Calculations on the short-circuited Mo(110)/Pca2_1-Hf0.5Zr0.5O2(001)/Mo(110) heterostructure (8 cation planes thick, ordered alloy, bcc Mo strained to fit the film, single domain, polarization counted from cubic fluorite, with Si in place of all the outermost cations at its top interface, polarized toward the top interface, planes counted from the interface that the polarization points away from) with r2SCAN+rVV10 (remark: not checked against measurements; an interface reacted) yield a density of states at the Fermi level in cation plane 1 of 0.094 per eV per cation, a density of states at the Fermi level in cation plane 2 of 0.0061 per eV per cation, a density of states at the Fermi level in cation plane 3 of 0.00036 per eV per cation, a density of states at the Fermi level in cation plane 4 of 3.6e-05 per eV per cation, a density of states at the Fermi level in cation plane 5 of 0.00010 per eV per cation and a density of states at the Fermi level in cation plane 6 of 0.00099 per eV per cation.
Calculations on ferroelectric t-PbTiO3(001) (P4mm) between (001)-oriented rhodium plates with no voltage across them (17 cation planes thick, ending in PbO, fcc Rh strained to fit the film, abrupt single-domain model, planes counted from the interface that the polarization points away from) with r2SCAN+rVV10 (remark: not checked against measurements) yield a density of states at the Fermi level in cation plane 1 of 0.19 per eV per cation, a density of states at the Fermi level in cation plane 2 of 0.039 per eV per cation, a density of states at the Fermi level in cation plane 3 of 0.0063 per eV per cation, a density of states at the Fermi level in cation plane 4 of 0.0011 per eV per cation, a density of states at the Fermi level in cation plane 5 of 0.00022 per eV per cation and a density of states at the Fermi level in cation plane 6 of 4.1e-05 per eV per cation.
With r2SCAN+rVV10, we obtain for a short-circuited WSi2(110)/ZrO2(001)/WSi2(110) capacitor with a ferroelectric Pca2_1 film (8 cation planes thick, tetragonal WSi2 strained to fit the film, abrupt single-domain model, polarization counted from cubic fluorite, planes counted from the interface that the polarization points away from) (remark: not checked against measurements; the electrode is strained by up to 7.2%) a density of states at the Fermi level in cation plane 1 of 0.048 per eV per cation, a density of states at the Fermi level in cation plane 2 of 0.0025 per eV per cation, a density of states at the Fermi level in cation plane 3 of 0.00015 per eV per cation, a density of states at the Fermi level in cation plane 4 of 1.3e-05 per eV per cation, a density of states at the Fermi level in cation plane 5 of 2.9e-05 per eV per cation and a density of states at the Fermi level in cation plane 6 of 0.00038 per eV per cation.
With r2SCAN+rVV10, we obtain for a metal-ferroelectric-metal stack of (111)-oriented Pca2_1 Hf0.5Zr0.5O2 and Rh(111) electrodes at zero bias (6 cation planes thick, ordered alloy, fcc Rh strained to fit the film, abrupt single-domain model, polarization counted from cubic fluorite, polarized from bottom to top, with one O vacancy just above cation plane 5 from the bottom (by its place in the cubic fluorite), on a site that is fourfold in the bulk, one per 45 Å², neutral cell, planes counted from the interface that the polarization points away from) (remark: not checked against measurements) a density of states at the Fermi level in cation plane 1 of 0.055 per eV per cation, a density of states at the Fermi level in cation plane 2 of 0.0033 per eV per cation, a density of states at the Fermi level in cation plane 3 of 0.00019 per eV per cation, a density of states at the Fermi level in cation plane 4 of 0.00043 per eV per cation, a density of states at the Fermi level in cation plane 5 of 0.0054 per eV per cation and a density of states at the Fermi level in cation plane 6 of 0.10 per eV per cation.
With r2SCAN+rVV10, we obtain for a shorted capacitor of wurtzite Al0.67Sc0.33N (0001) between Hf(0001) electrodes (8 cation planes thick, ordered alloy with zigzag chains of the rarer cation, hcp Hf strained to fit the film, single domain, planes counted from the interface that the polarization points away from) (remark: not checked against measurements; an interface reacted) a density of states at the Fermi level in cation plane 1 of 0.21 per eV per cation, a density of states at the Fermi level in cation plane 2 of 0.063 per eV per cation, a density of states at the Fermi level in cation plane 3 of 0.012 per eV per cation, a density of states at the Fermi level in cation plane 4 of 0.0023 per eV per cation, a density of states at the Fermi level in cation plane 5 of 0.00085 per eV per cation and a density of states at the Fermi level in cation plane 6 of 0.0050 per eV per cation.
Calculations on a shorted capacitor of polar (Pca21) Hf0.5Zr0.5O2 (001) between Pt(110) electrodes (8 cation planes thick, ordered alloy, fcc Pt strained to fit the film, abrupt single-domain model, polarization counted from cubic fluorite, polarized from bottom to top, with one O moved from the film's outermost layer into the electrode at the bottom interface, one per 79 Å², neutral cell, planes counted from the interface that the polarization points away from) with r2SCAN+rVV10 (remark: not checked against measurements; the electrode is strained by up to 5.7%; an electrode reconstructed; the defect is spread over several sites) yield a density of states at the Fermi level in cation plane 1 of 0.035 per eV per cation, a density of states at the Fermi level in cation plane 2 of 0.0024 per eV per cation, a density of states at the Fermi level in cation plane 3 of 0.00018 per eV per cation, a density of states at the Fermi level in cation plane 4 of 1.3e-05 per eV per cation, a density of states at the Fermi level in cation plane 5 of 2.2e-05 per eV per cation and a density of states at the Fermi level in cation plane 6 of 0.00028 per eV per cation.
Calculations on the short-circuited W(110)/Pca2_1-Hf0.5Zr0.5O2(001)/W(110) heterostructure (8 cation planes thick, ordered alloy, bcc W strained to fit the film, abrupt single-domain model, polarization counted from cubic fluorite, with Ti in place of all the outermost cations at its top interface, polarized toward the top interface, planes counted from the interface that the polarization points away from) with r2SCAN+rVV10 (remark: not checked against measurements) yield a density of states at the Fermi level in cation plane 1 of 0.10 per eV per cation, a density of states at the Fermi level in cation plane 2 of 0.0057 per eV per cation, a density of states at the Fermi level in cation plane 3 of 0.00028 per eV per cation, a density of states at the Fermi level in cation plane 4 of 2.4e-05 per eV per cation, a density of states at the Fermi level in cation plane 5 of 7.9e-05 per eV per cation and a density of states at the Fermi level in cation plane 6 of 0.0010 per eV per cation.
With r2SCAN+rVV10, we obtain for the short-circuited Ru(0001)/Pca2_1-Hf0.5Zr0.5O2(111)/Ru(0001) heterostructure (6 cation planes thick, ordered alloy, hcp Ru strained to fit the film, abrupt single-domain model, polarization counted from cubic fluorite, with La in place of all the outermost cations and 1/2 O removed for each outermost cation at its top interface, polarized away from the top interface, planes counted from the interface that the polarization points away from) (remark: not checked against measurements) a density of states at the Fermi level in cation plane 1 of 0.058 per eV per cation, a density of states at the Fermi level in cation plane 2 of 0.0013 per eV per cation, a density of states at the Fermi level in cation plane 3 of 8.7e-05 per eV per cation, a density of states at the Fermi level in cation plane 4 of 0.00031 per eV per cation, a density of states at the Fermi level in cation plane 5 of 0.0057 per eV per cation and a density of states at the Fermi level in cation plane 6 of 0.12 per eV per cation.
Calculations on a shorted capacitor of tetragonal (P42/nmc) ZrO2 (100) between Si-ended CoSi2(001) electrodes (8 cation planes thick, clamped to the polar phase's lattice, pseudocubic indices, fourfold axis in the plane along the polar phase's long axis, fluorite-type CoSi2 strained to fit the film, abrupt single-domain model, planes counted from an interface, mean of both sides) with r2SCAN+rVV10 (remark: not checked against measurements; the film's middle turned polar) yield a density of states at the Fermi level in cation plane 1 of 0.10 per eV per cation, a density of states at the Fermi level in cation plane 2 of 0.0069 per eV per cation, a density of states at the Fermi level in cation plane 3 of 0.00024 per eV per cation and a density of states at the Fermi level in cation plane 4 of 3.3e-05 per eV per cation.
Calculations on a shorted capacitor of wurtzite Al0.67Sc0.33N (0001) between Pt(111) electrodes (8 cation planes thick, ordered alloy with zigzag chains of the rarer cation, fcc Pt strained to fit the film, abrupt single-domain model, with Si in place of all the outermost cations at its top interface, polarized away from the top interface, planes counted from the interface that the polarization points away from) with r2SCAN+rVV10 (remark: not checked against measurements) yield a density of states at the Fermi level in cation plane 1 of 0.013 per eV per cation, a density of states at the Fermi level in cation plane 2 of 0.0028 per eV per cation, a density of states at the Fermi level in cation plane 3 of 0.00019 per eV per cation, a density of states at the Fermi level in cation plane 4 of 6.2e-05 per eV per cation, a density of states at the Fermi level in cation plane 5 of 0.00034 per eV per cation and a density of states at the Fermi level in cation plane 6 of 0.00077 per eV per cation.
Calculations on a ferroelectric Pca2_1 Hf0.5Zr0.5O2(001) film sandwiched between Ti-terminated TiN(111) electrodes under short-circuit conditions (8 cation planes thick, ordered alloy, rock-salt TiN strained to fit the film, abrupt single-domain model, polarization counted from cubic fluorite, polarized from bottom to top, with one O vacancy between cation planes 3 and 4 from the bottom, on a site that is fourfold in the bulk, one per 79 Å², neutral cell, planes counted from the interface that the polarization points away from) with r2SCAN+rVV10 (remark: not checked against measurements; the film became distorted at an interface) yield a density of states at the Fermi level in cation plane 1 of 0.24 per eV per cation, a density of states at the Fermi level in cation plane 2 of 0.014 per eV per cation, a density of states at the Fermi level in cation plane 3 of 0.0020 per eV per cation, a density of states at the Fermi level in cation plane 4 of 0.00054 per eV per cation, a density of states at the Fermi level in cation plane 5 of 0.0014 per eV per cation and a density of states at the Fermi level in cation plane 6 of 0.016 per eV per cation.
With r2SCAN+rVV10, we obtain for a ferroelectric Pca2_1 Hf0.5Zr0.5O2(001) film sandwiched between Ta-terminated TaN(111) electrodes under short-circuit conditions (8 cation planes thick, ordered alloy, rock-salt TaN strained to fit the film, abrupt single-domain model, polarization counted from cubic fluorite, polarized from bottom to top, with one O moved from the film's outermost layer into the electrode at the top interface, one per 79 Å², neutral cell, planes counted from the interface that the polarization points away from) (remark: not checked against measurements; an electrode reconstructed; the vacancy moved or changed its form; the defect is spread over several sites) a density of states at the Fermi level in cation plane 1 of 0.24 per eV per cation, a density of states at the Fermi level in cation plane 2 of 0.012 per eV per cation, a density of states at the Fermi level in cation plane 3 of 0.0012 per eV per cation, a density of states at the Fermi level in cation plane 4 of 0.00012 per eV per cation, a density of states at the Fermi level in cation plane 5 of 5.6e-05 per eV per cation and a density of states at the Fermi level in cation plane 6 of 0.00064 per eV per cation.
With r2SCAN+rVV10, we obtain for a shorted capacitor of wurtzite Al0.67Sc0.33N (0001) on Pt(111) and under Ti-ended TiN(111) (8 cation planes thick, ordered alloy with zigzag chains of the rarer cation, fcc Pt and rock-salt TiN strained to fit the film, abrupt single-domain model, polarized away from the top interface, planes counted from the interface that the polarization points away from) (remark: not checked against measurements; the top electrode is strained by up to 5.6%) a density of states at the Fermi level in cation plane 1 of 0.068 per eV per cation, a density of states at the Fermi level in cation plane 2 of 0.0070 per eV per cation, a density of states at the Fermi level in cation plane 3 of 0.00078 per eV per cation, a density of states at the Fermi level in cation plane 4 of 9.7e-05 per eV per cation, a density of states at the Fermi level in cation plane 5 of 0.00025 per eV per cation and a density of states at the Fermi level in cation plane 6 of 0.00065 per eV per cation.
With r2SCAN+rVV10, we obtain for (0001)-oriented wurtzite Zn0.67Mg0.33O between short-circuited nitrogen-terminated TiN(111) electrodes (8 cation layers thick, ordered alloy with zigzag minority-cation chains, rocksalt TiN strained to match the film, abrupt interfaces, single domain, layers numbered from the interface the polarization points away from) (remark: not checked against measurements; the electrode is strained by up to 6.1%; an electrode reconstructed) a density of states at the Fermi level in cation plane 1 of 0.0028 per eV per cation, a density of states at the Fermi level in cation plane 2 of 0.00020 per eV per cation, a density of states at the Fermi level in cation plane 3 of 3.2e-05 per eV per cation, a density of states at the Fermi level in cation plane 4 of 6.6e-06 per eV per cation, a density of states at the Fermi level in cation plane 5 of 9.1e-06 per eV per cation and a density of states at the Fermi level in cation plane 6 of 6.3e-05 per eV per cation.
Calculations on a shorted capacitor of polar (Pca21) Hf0.5Zr0.5O2 (111) between Ir(111) electrodes (6 cation planes thick, ordered alloy, fcc Ir strained to fit the film, abrupt single-domain model, polarization counted from cubic fluorite, planes counted from the interface that the polarization points away from) with r2SCAN+rVV10 (remark: not checked against measurements) yield a density of states at the Fermi level in cation plane 1 of 0.053 per eV per cation, a density of states at the Fermi level in cation plane 2 of 0.0031 per eV per cation, a density of states at the Fermi level in cation plane 3 of 0.00018 per eV per cation, a density of states at the Fermi level in cation plane 4 of 0.00021 per eV per cation, a density of states at the Fermi level in cation plane 5 of 0.0041 per eV per cation and a density of states at the Fermi level in cation plane 6 of 0.074 per eV per cation.
With r2SCAN+rVV10, we obtain for (0001)-oriented wurtzite Al0.67Sc0.33N between short-circuited silicon-terminated NiSi2(111) electrodes (8 cation planes thick, ordered alloy with zigzag chains of the rarer cation, fluorite-type NiSi2 strained to fit the film, abrupt single-domain model, planes counted from the interface that the polarization points away from) (remark: not checked against measurements) a density of states at the Fermi level in cation plane 1 of 0.0048 per eV per cation, a density of states at the Fermi level in cation plane 2 of 0.00068 per eV per cation, a density of states at the Fermi level in cation plane 3 of 7.6e-05 per eV per cation, a density of states at the Fermi level in cation plane 4 of 1.9e-05 per eV per cation, a density of states at the Fermi level in cation plane 5 of 5.9e-05 per eV per cation and a density of states at the Fermi level in cation plane 6 of 0.00029 per eV per cation.